[HSE06-D3(BJ)//r2SCAN+rVV10 with a ωB97M-V cluster correction] (101) surface of α-cristobalite SiO2 with 4.9 Q³ silanols per nm², reaction Y-O-H* + ZrCl4 → Y-O-ZrCl3* + HCl (next cycle's ligand exchange; following O-H* + YCp3 → O-Y(C5H5)2* + CpH and then O-Y(C5H5)2* + H2O → O-Y(C5H5)(OH)* + CpH and then O-Y(C5H5)(OH)* + H2O → O-Y(OH)2* + CpH; the grafted Y is bonded to three O and one OH of the surface), 1.63 nm² surface cell (remark: not checked against measurements; a surface group had already gained or lost an atom, unlike in the equation; the starting fragment isn't quite the equation's): overall reaction energy ΔE (isolated reactants → isolated products) = -0.91 eV, E(adsorbed products before desorption) − E(separated reactants) = -1.44 eV, desorption energy of the gas-phase product = 0.53 eV
[r2SCAN+rVV10] Si(100)-(2×1), with one F on each dimer atom, etch step F(g) → F (on the site's own Si), with the surface's Ge-Si (the named bond) parted (the first reaction of F• near the Si-Ge back bond of (*Ge)2(*SiF)SiF; Ge in place of two of the site's Si neighbours), 1.18 nm² cell (remark: not checked against measurements; its electronic state is in doubt): reaction energy referenced to the separated reactants = -3.91 eV
[RPBE//rev-vdW-DF2] reaction SiI3N(C(CH3)(NCH(CH3)2))(CH(CH3)2)* → SiI2N(C(CH3)(NCH(CH3)2))(CH(CH3)2)* + I* on Ni/Si-terminated NiSi(010) (axes b < a < c) (remark: not checked against measurements; the surface itself rearranges; a lower, chelated state may have been missed; may include a sideways shift of the top layer, which this method favours): reaction energy with each species adsorbed separately = -0.98 eV
[optB88-vdW//rev-vdW-DF2] reaction Si2H6* + Br* -> SiH3SiH2* + HBr* on silicon-terminated NbSi2(10-12) precovered with 6.5 Br/nm², 1.53 nm² surface supercell (remark: not checked against measurements; the surface itself rearranges; an adsorbed state may be short-lived; the layer rearranges into a higher form than its reference, and a lower one may exist): reaction energy with each species adsorbed separately = 0.49 eV
[rev-vdW-DF2] the reaction SiI3* → SiI2* + I* on Si-terminated hexagonal MoSi2(10-11) (remark: not checked against measurements; the surface itself rearranges; an adsorbate has partly split): reaction energy with each species adsorbed separately = -0.72 eV
[RPBE//rev-vdW-DF2] *CHCNH2 → *CHCNH + *H on the Co/Si-terminated CoSi2(110) facet (remark: not checked against measurements): reaction energy with each species adsorbed separately = 0.51 eV
[rev-vdW-DF2] dissociation of adsorbed Rh(CF3C(O)CC(CF3)O)(CO)2 into adsorbed Rh(CO)2 and adsorbed CF3C(O)CC(CF3)O on Rh(211) (remark: this method puts whole depositions too far uphill): reaction energy with each species adsorbed separately = -0.02 eV
[r2SCAN+rVV10//rev-vdW-DF2] reaction Ru(Me-amd)2(CO)2* → Ru(CH3NC(CH3)NCH2)(Me-amd)(CO)2* + H* on Ru(0001), Me-amd: N,N'-dimethylacetamidinate (remark: this method puts whole depositions too far uphill): reaction energy with each species adsorbed separately = -0.49 eV
[RPBE//rev-vdW-DF2] CH3OH* → CH3O* + H* on Ir(211) at a MeCp precoverage of 1.6 nm⁻², 1.82 nm² surface supercell (remark: not checked against measurements): reaction energy with each species adsorbed separately = -0.68 eV
[r2SCAN+rVV10//rev-vdW-DF2] the reaction Hf(NH)F2* → Hf(NH)F* + F* on Hf/N-terminated HfN(100) (remark: this method puts whole depositions too far uphill): reaction energy with each species adsorbed separately = -0.04 eV
[rev-vdW-DF2] reaction of adsorbed HfBr4 with adsorbed H to form adsorbed HfBr3 and HBr on the Si-terminated (210) surface of HfSi (lattice constants b < c < a) (remark: this method puts whole depositions too far uphill): reaction energy with each species adsorbed separately = 1.42 eV
[HSE06-D3(BJ)//r2SCAN+rVV10 with a ωB97M-V cluster correction] β-Si3N4(0001) terminated with 6.0 NH2 and 6.0 NH groups per nm², reaction N-Zr(NH2)(NMe2)2* + NH3 → N-Zr(NH2)2(NMe2)* + HNMe2 (co-reactant's ligand exchange; following N-H* + Zr(NMe2)4 → N-Zr(NMe2)3* + HNMe2 and then N-Zr(NMe2)3* + NH3 → N-Zr(NH2)(NMe2)2* + HNMe2; the grafted Zr is bonded to one NH and one NH2 of the surface), 1.50 nm² surface cell (remark: not checked against measurements): overall reaction energy ΔE (isolated reactants → isolated products) = 0.37 eV, E(adsorbed products before desorption) − E(separated reactants) = -0.49 eV, desorption energy of the gas-phase product = 0.86 eV
[RPBE//rev-vdW-DF2] the reaction TiCpCl3* → TiCpCl2* + Cl* on Si/Ti-terminated Ti5Si3(0001) (remark: this method puts whole depositions too far uphill; the program warned about an electronic state; an adsorbate's ring lies on the surface, and has nearly left its metal): reaction energy with each species adsorbed separately = -1.79 eV
[r2SCAN+rVV10] Al3O3N (amorphous), reaction Al-N + NH3 → Al-NH2 + H-N of one molecule with one Al-N bond, single site chosen for low TS energy, bond length: 2.04 Å, attacked Al coordination: 1 O + 3 N, leaving N coordination: 4 Al, angles to the bond at that N: 107°, 110°, 112° (remark: this method missed its lab check on reaction energies; a learned potential made the glass; other bonds change too; the search is unsure in glasses with a metal): product-state energy with the free molecule plus empty glass as the zero of energy (negative = more stable) = 0.09 eV
[r2SCAN+rVV10] amorphous La2Si2O7, reaction La-O + H2 → La-H + H-O of one molecule with one La-O bond, at one 2.36 Å bond picked for a low transition state and for a low product, with the attacked La bonded to 7 O, and the leaving O to 3 La at angles of 109° and 110° to the bond (remark: this method missed its lab check on reaction energies; a learned potential made the glass; other bonds change too; the search is unsure in glasses with a metal; the attacked bond doesn't fully break): product-state energy with the free molecule plus empty glass as the zero of energy (negative = more stable) = -0.24 eV
[rev-vdW-DF2//r2SCAN+rVV10] clean Ta(110), reaction Ti(NMe2)3* → Ti(NMe2)2* + NMe2* (further dissociation; following Ti(NMe2)4 → Ti(NMe2)3* + NMe2*; the grafted Ti is bonded to three Ta of the surface), surface cell area 1.23 nm² (remark: not checked against measurements; the starting surface has a lower form): ΔE_rxn, product at the best site found = 0.06 eV
[r2SCAN+rVV10//rev-vdW-DF2] reaction Cu(cyclo[CH2CH2CHCHCH2CHCHCH])* → Cu* + cyclo[CH2CH2CHCHCH2CHCHCH]* on Al/Cu-terminated θ-CuAl2(101) (remark: this method puts whole depositions too far uphill): reaction energy with each species adsorbed separately = 0.03 eV
[PBE0-D3(BJ) on r2SCAN+rVV10 geometries] amorphous As2Se3, reaction Se-Se + HCl → Se-Cl + H-Se of one molecule with one Se-Se bond, at one 2.33 Å bond picked as typical, with the attacked Se bonded to 1 Se and 1 As, and the leaving Se to 1 Se and 1 As at an angle of 108° to the bond (remark: the same calculation in r2SCAN+rVV10 missed its lab check on reaction energies; a learned potential made the glass; includes a settling of the glass itself): product-state energy with the free molecule plus empty glass as the zero of energy (negative = more stable) = 0.19 eV
[RPBE//r2SCAN+rVV10] dimer-reconstructed Ge(100)-(2×1) surface with each dimer atom capped by one I, etch step (*Ge)2(*GeI)GeI + H(g) → Ge-H-Ge, with the radical bridging the two atoms whose bond has parted (H• breaking the Ge-Ge back bond), surface unit cell of 1.28 nm² (remark: not checked against measurements; a structure isn't fully relaxed; its electronic state is in doubt): reaction energy referenced to the separated reactants = -1.11 eV
[r2SCAN on r2SCAN+rVV10 geometries] Na2Si2O5 (amorphous), reaction Na-O + HF → Na-F + H-O of one molecule with one Na-O bond, at one 2.24 Å bond picked as typical, with the attacked Na bonded to 5 O, and the leaving O to 1 Si and 4 Na at angles of 96°, 99°, 101° and 170° to the bond (remark: the same calculation in r2SCAN+rVV10 missed its lab check on reaction energies; a learned potential made the glass; other bonds change too; the search is unsure in glasses with a metal; the molecule falls apart with no barrier; the attacked bond doesn't fully break): product-state energy with the free molecule plus empty glass as the zero of energy (negative = more stable) = -0.72 eV
[rev-vdW-DF2] the reaction BH3* → BH2* + H* on Mo(110) precovered with 4.5 N(CH3)2 per nm², 1.12 nm² cell (remark: not checked against measurements; the layer rearranges into a higher form than its reference, and a lower one may exist): reaction energy with each species adsorbed separately = -0.25 eV
[rev-vdW-DF2//r2SCAN+rVV10] fluorinated monoclinic ZrO2(001), with 7.5 bridging F per nm², etch step HF(g) → F (on 1 Zr) + H (on 1 O) (HF splitting its H-F bond, starting over Zr and O), 1.07 nm² cell (remark: not checked against measurements): ΔE_rxn from isolated reactants to product = -1.33 eV
[r2SCAN+rVV10] bridged organosilica glass (SiCOH) with 25% CH2 and 75% O bridges (simulated as Si32C16O48H32), reaction Si-O + CH3OH → Si-OCH3 + H-O of one molecule with one Si-O bond, one bond selected for low ETS, r = 1.63 Å, CN(attacked Si) = 4 O, CN(leaving O) = 2 Si, θ(Si–O–Si) = 134° (remark: this method missed its lab check on reaction energies; the glass is a bond-switching model): product-state energy with the free molecule plus empty glass as the zero of energy (negative = more stable) = -0.12 eV
[rev-vdW-DF2] the reaction Rh(CH2CHCH2)* → Rh* + CH2CHCH2* on Al/Rh-terminated RhAl(110) precovered with 3.0 I per nm², 1.01 nm² cell (remark: this method puts whole depositions too far uphill): reaction energy with each species adsorbed separately = 0.22 eV
[RPBE//r2SCAN+rVV10] bare (110)-oriented GaAs substrate, etch step (*AsCl)(*Cl)GaCl2 → the surface without it + GaCl3(g) (GaCl3 leaving; once the site has reacted with 3 Cl2), 1.35 nm² supercell (remark: not checked against measurements): reaction energy E_rxn with the separated products as the final state = -0.15 eV
[HSE06-D3(BJ)//r2SCAN+rVV10] rutile-structured SnO2(110) after surface fluorination to 9.3 F/nm², ligand transfer F* + AlCl(CH3)2 → Cl* + AlF(CH3)2, which hands Cl to a top Sn atom (originally bonded to 5 O and 1 F), surface unit cell of 1.29 nm² (remark: not checked against measurements; other bonds change too; sensitive to the slab's thickness): overall reaction energy, separated reactants to separated products = -0.53 eV
[r2SCAN+rVV10//rev-vdW-DF2] CH3F* → CH3* + F* on Al/Cu-terminated η2-CuAl(001) (axes b < c < a) (remark: not checked against measurements): reaction energy with each species adsorbed separately = -2.69 eV
[r2SCAN+rVV10//rev-vdW-DF2] reaction Ta((CH3)3CN)(N(CH3)2)* → Ta(N(CH3)2)* + (CH3)3CN* on Al-terminated Al3Ta(110) precovered with 17.2 Al per nm², 1.4 nm² surface supercell (remark: this method puts whole depositions too far uphill; the surface itself rearranges; an adsorbed state may be short-lived): reaction energy with each species adsorbed separately = -0.10 eV
[rev-vdW-DF2] reaction OH* → H* + O* on Si-terminated IrSi(011) (axes b < a < c) precovered with 15.3 Si per nm², 1.57 nm² surface supercell (remark: not checked against measurements; the surface itself rearranges; the layer is metastable): reaction energy with each species adsorbed separately = -0.87 eV
[r2SCAN on r2SCAN+rVV10 geometries] hydrogenated amorphous silicon carbide (SiC:H) with 42% H (modelled as Si40C44H60), reaction Si-CH3 + CH3OH → Si-OCH3 + CH4 of one molecule with one Si-CH3 bond, at one 1.86 Å bond picked as typical, with the attacked Si bonded to 4 C, and the leaving C to 3 H and 1 Si at angles of 107°, 113° and 114° to the bond (remark: the same calculation in r2SCAN+rVV10 missed its lab check on reaction energies; the glass is a bond-switching model): energy of reaction (referenced to the free gas and pristine glass, with the byproduct desorbed to the gas phase, negative when favorable) = -1.21 eV
[rev-vdW-DF2 on r2SCAN+rVV10 geometries] CaMgSi2O6 (amorphous), reaction Si-O + NH3 → Si-NH2 + H-O of one molecule with one Si-O bond, attack at Si 4-fold coordinated by O, leaving O linked to 1 Si and 2 Mg at 113° and 125° to the reacting bond, one 1.65 Å bond chosen for low product energy (remark: the same calculation in r2SCAN+rVV10 missed its lab check on reaction energies; a learned potential made the glass; other bonds change too; the search is unsure in glasses with a metal): product-state energy with the free molecule plus empty glass as the zero of energy (negative = more stable) = 0.15 eV
[r2SCAN+rVV10//rev-vdW-DF2] NH* dissociation to H* and N* on the Al/Ru-terminated RuAl(110) surface (remark: not checked against measurements; the slab's lower magnetic state isn't used): reaction energy with each species adsorbed separately = -0.24 eV